Calculated properties

A tin dopant on a selenium site in sphalerite ZnSe (neutral, 2 unpaired electrons, 1e20 defects/cm³, 300 K, relaxation-time approximation) was studied in r2SCAN + T-matrix and Boltzmann transport (remark: this method missed its lab check; leaves out scattering by the defect's spin or reorientation; rough, as its electronic state depends on the k-points; rough, as a distortion around the defect is nearly unstable), where its frequency below which phonons contribute 50% of κ_L equals 2.1 THz and its phonon mean free path at 50% cumulative thermal conductivity equals 45 nm.

Sr on Ga's site in beta-Ga2O3 (space group C2/m) (octahedral Ga site, charge -1, no free-carrier scattering, 1e20 defects/cm³, 300 K, relaxation-time approximation) was studied in PBEsol (partly with r2SCAN force constants) + T-matrix and Boltzmann transport (remark: the same calculation in r2SCAN missed its lab check on dopants that give free carriers; the defect's scattering is probably a little low), where its frequency below which phonons contribute 50% of κ_L equals 2.1 THz and its phonon mean free path at 50% cumulative thermal conductivity equals 51 nm.

Within PBEsol (partly with r2SCAN force constants) + T-matrix and Boltzmann transport, a carbon dopant on a beryllium site in wurtzite BeO (charge -2, C relaxed off the site, like an interstitial beside a vacancy, no free-carrier scattering, 1e20 defects/cm³, 300 K, relaxation-time approximation) (remark: the same calculation in r2SCAN missed its lab check on dopants that give free carriers; the defect's scattering is probably a little low) is found to have a frequency below which phonons contribute 50% of κ_L of 7.4 THz and a phonon mean free path at 50% cumulative thermal conductivity of 32 nm.

Within HSE06 (partly with r2SCAN force constants) + T-matrix and Boltzmann transport, a sulfur dopant on a carbon site in 3C-SiC (space group F-43m) (charge +1, 1 unpaired electron, no free-carrier scattering, 1e20 defects/cm³, 300 K, relaxation-time approximation) (remark: the same calculation in r2SCAN missed its lab check on dopants that give free carriers; the defect's scattering is probably a little low; leaves out scattering by the defect's spin or reorientation; may not be converged in the phonon mesh) is found to have a frequency below which phonons contribute 50% of κ_L of 3.6 THz and a phonon mean free path at 50% cumulative thermal conductivity of 1100 nm.

Within PBEsol (partly with r2SCAN force constants) + T-matrix and Boltzmann transport, Mo on C's site in C (space group Fd-3m) (charge +2, Mo relaxed off the site, no free-carrier scattering, 1e20 defects/cm³, 300 K, relaxation-time approximation) (remark: the same calculation in r2SCAN missed its lab check on dopants that give free carriers; from a small supercell, whose images affect the defect strongly) is found to have a frequency below which phonons contribute 50% of κ_L of 5.2 THz and a phonon mean free path at 50% cumulative thermal conductivity of 470 nm.

Copper at an interstitial site in Si-I (neutral, 1 unpaired electron, 1e20 defects/cm³, 300 K, relaxation-time approximation) was studied in r2SCAN + T-matrix and Boltzmann transport (remark: this method missed its lab check; leaves out scattering by the defect's spin or reorientation; sensitive to a small gap between the defect's levels), where its frequency below which phonons contribute 50% of κ_L equals 3.1 THz and its phonon mean free path at 50% cumulative thermal conductivity equals 130 nm.

Within HSE06 (partly with r2SCAN force constants) + T-matrix and Boltzmann transport, a boron dopant on an indium site in ZnInGaO4 (space group R3m) (ordered model, charge +3, 1 unpaired electron, B relaxed off the site, no free-carrier scattering, 1e20 defects/cm³, 300 K, relaxation-time approximation) (remark: the same calculation in r2SCAN missed its lab check on dopants that give free carriers; the defect's scattering is probably a little low; leaves out scattering by the defect's spin or reorientation; the real, disordered material conducts heat much less well) is found to have a frequency below which phonons contribute 50% of κ_L of 1.3 THz and a phonon mean free path at 50% cumulative thermal conductivity of 220 nm.

Within HSE06 (partly with r2SCAN force constants) + T-matrix and Boltzmann transport, Br on As's site in zinc-blende InAs (space group F-43m) (charge +2, no free-carrier scattering, 1e20 defects/cm³, 300 K, relaxation-time approximation) (remark: the same calculation in r2SCAN missed its lab check on dopants that give free carriers; the defect's scattering is probably a little low) is found to have a frequency below which phonons contribute 50% of κ_L of 0.85 THz and a phonon mean free path at 50% cumulative thermal conductivity of 470 nm.

Iron at an interstitial site in β-Si3N4 (charge +2, 4 unpaired electrons, no free-carrier scattering, 1e20 defects/cm³, 300 K, relaxation-time approximation) was studied in r2SCAN + T-matrix and Boltzmann transport (remark: this method missed its lab check on dopants that give free carriers; the defect's scattering is probably a little low; leaves out scattering by the defect's spin or reorientation; this method makes the pure crystal's conductivity far too high; rough, as an atom is too loosely held to be harmonic), where its frequency below which phonons contribute 50% of κ_L equals 4.9 THz and its phonon mean free path at 50% cumulative thermal conductivity equals 160 nm.

Within r2SCAN + T-matrix and Boltzmann transport, a tungsten dopant on a gallium site in zinc-blende GaSb (space group F-43m) (charge +1, 2 unpaired electrons, no free-carrier scattering, 1e20 defects/cm³, 300 K, relaxation-time approximation) (remark: this method missed its lab check on dopants that give free carriers; the defect's scattering is probably a little low; leaves out scattering by the defect's spin or reorientation) is found to have a frequency below which phonons contribute 50% of κ_L of 1.0 THz and a phonon mean free path at 50% cumulative thermal conductivity of 330 nm.

Within r2SCAN + T-matrix and Boltzmann transport, fluorine at an interstitial site in zinc-blende AlAs (charge -1, no free-carrier scattering, 1e20 defects/cm³, 300 K, relaxation-time approximation) (remark: this method missed its lab check on dopants that give free carriers; the defect's scattering is probably a little low) is found to have a frequency below which phonons contribute 50% of κ_L of 1.7 THz and a phonon mean free path at 50% cumulative thermal conductivity of 390 nm.

Within HSE06 (partly with r2SCAN force constants) + T-matrix and Boltzmann transport, Cr on In's site in bixbyite In2O3 (space group Ia-3) (C2-symmetric In site, neutral, 3 unpaired electrons, 1e20 defects/cm³, 300 K, relaxation-time approximation) (remark: the same calculation in r2SCAN missed its lab check; leaves out scattering by the defect's spin or reorientation) is found to have a frequency below which phonons contribute 50% of κ_L of 1.5 THz and a phonon mean free path at 50% cumulative thermal conductivity of 120 nm.

Within PBEsol (partly with r2SCAN force constants) + T-matrix and Boltzmann transport, interstitial Fe in monoclinic HfO2 (space group P21/c) (charge +2, 2 unpaired electrons, no free-carrier scattering, 1e20 defects/cm³, 300 K, relaxation-time approximation) (remark: the same calculation in r2SCAN missed its lab check on dopants that give free carriers; the defect's scattering is probably a little low; leaves out scattering by the defect's spin or reorientation; the host's anharmonic force constants fit less well than usual; sensitive to a small gap between the defect's levels) is found to have a frequency below which phonons contribute 50% of κ_L of 2.1 THz and a phonon mean free path at 50% cumulative thermal conductivity of 41 nm.